Computed values

Q: What does GGA-PBEsol give for Al1 O3 Sn1(11-20) (P-31m, no. 162) (slab thickness = 5.0 Å)?
A: The electron affinity χ is 4.26 eV.

Task: estimate the r2SCAN+SOC result for the (11-20) surface of WMoAl2N4 (P3m1) (6.0 Å film).
Answer: electron affinity χ 3.53 eV

Task: estimate the LDA result for Sr1 Te3(100) (P-421m, no. 113) (slab thickness = 7.8 Å).
Answer: electron affinity χ 4.37 eV

Task: estimate the r²SCAN result for Pb3 Se1 Sn2 Te4(001) (I4/mmm, no. 139) (slab thickness = 15.8 Å).
Answer: electron affinity χ 3.49 eV

Task: estimate the GGA-PBEsol result for Hg1 S3 Sn2(100) (I4/mmm, no. 139) (slab thickness = 7.9 Å).
Answer: electron affinity χ 3.73 eV

Q: What does r2SCAN+D3(BJ) give for a 2D slab of Mg1 O8 Sn7 (Amm2, no. 38) (1 monolayer) (remark: doubtful)?
A: The electron affinity χ is 2.35 eV.

Task: estimate the r²SCAN result for Al1 Ga1 In3 Sb5(100) (Imm2, no. 44) (slab thickness = 9.0 Å).
Answer: electron affinity χ 3.96 eV

Task: estimate the HSE result for Bi1 Ir1 Te1(001) (P213, no. 198) (slab thickness = 6.5 Å).
Answer: electron affinity χ 4.21 eV

Q: What does r2SCAN+rVV10 give for Ca2 Hf1 O6 Pb1(010) (P21/c, no. 14) (slab thickness = 8.7 Å)?
A: The electron affinity χ is 4.33 eV.

Task: estimate the TASK result for the (101) surface of Cs2TeI4 (I4/mmm) (12.9 Å film).
Answer: electron affinity χ 2.69 eV

Q: What does r²SCAN give for the (010) surface of BaBi2O6 (Fddd) (8.1 Å film)?
A: The electron affinity χ is 4.95 eV.

Task: estimate the r²SCAN result for the (100) surface of MgPb4S4Se (C2/m) (11.8 Å film).
Answer: electron affinity χ 3.03 eV

Task: estimate the HISS result for a 2D slab of Au2 Br1 I1 (remark: doubtful).
Answer: electron affinity χ 2.48 eV

Q: What does LDA give for the (100) surface of Ga5PSb4 (Imm2) (6.3 Å film)?
A: The electron affinity χ is 4.85 eV.

Task: estimate the GGA-PBEsol result for a sheet of UO2F2.
Answer: electron affinity χ 6.46 eV

Task: estimate the GGA-PBEsol result for the (100) surface of YWN3 (Ama2) (5.6 Å film).
Answer: electron affinity χ 2.73 eV

Task: estimate the r2SCAN+rVV10 result for As4 Be1 Cd1 Sn2(100) (I-4, no. 82) (slab thickness = 14.5 Å).
Answer: electron affinity χ 3.90 eV

Task: estimate the r²SCAN result for Br6 Ca1 Cs1 Sb1(11-20) (P312, no. 149) (slab thickness = 7.3 Å).
Answer: electron affinity χ 3.89 eV

Task: estimate the EV93 result for Al1 As2 In4 Sb3(100) (Imm2, no. 44) (slab thickness = 4.4 Å).
Answer: electron affinity χ 3.29 eV

Task: estimate the GGA-PBEsol result for the (010) surface of Ag2SnSSe2 (Cmc21) (7.2 Å film).
Answer: electron affinity χ 4.71 eV

Q: What does HSE give for the (100) surface of Cd2SnSiAs4 (I-4) (14.9 Å film)?
A: The electron affinity χ is 3.72 eV.

Q: What does TASK give for a 2D slab of Bi1 S2 Sb3 Te4 (Pm, no. 6) (layer count 2) (remark: doubtful)?
A: The electron affinity χ is 3.71 eV.

Q: What does vdW-DF3-opt1 give for a 2D slab of S6 Sn1 Ti1 Zr1?
A: The electron affinity χ is 6.05 eV.

Q: What does GGA-PBEsol give for Au1 Ga1 Se2(010) (Pna21, no. 33) (slab thickness = 4.3 Å)?
A: The electron affinity χ is 4.01 eV.

Task: estimate the r2SCAN+D3(BJ) result for Ge1 O4 Ti1(100) (C2/m, no. 12) (slab thickness = 14.0 Å).
Answer: electron affinity χ 4.06 eV

Task: estimate the BEEF-vdW result for Ga3 N2 P1(100) (Imm2, no. 44) (slab thickness = 10.2 Å).
Answer: electron affinity χ 4.23 eV

Task: estimate the GGA-PBEsol result for the (010) surface of Cu2CdIn2Se5 (Cm) (8.3 Å film).
Answer: electron affinity χ 4.38 eV

Task: estimate the r²SCAN result for the (11-20) surface of Rb2LiAlF6 (P-3m1) (8.8 Å film).
Answer: electron affinity χ 1.15 eV

Task: estimate the HISS+SOC result for Ag1 Ba1 Sb1 Se3(010) (P21/m, no. 11) (slab thickness = 4.2 Å).
Answer: electron affinity χ 2.75 eV

Q: What does GGA-PBEsol give for In3 N5 Sc2(11-20) (R3m, no. 160) (slab thickness = 7.0 Å)?
A: The electron affinity χ is 3.58 eV.

Q: What does HISS give for a 2D slab of In1 S2 Sb3 Te4 (P1, no. 1) (1 monolayer)?
A: The electron affinity χ is 4.84 eV.

Task: estimate the revTPSS result for a 2D slab of S1 Sb4 Se1 Te4 (remark: doubtful).
Answer: electron affinity χ 4.01 eV